Computed values

[DFT-PBEsol] Ca2MgPd2 intermetallic in Immm, (010) surface plane, 11.7 Å thick layer: surface energy per unit area = 1.10 J/m^2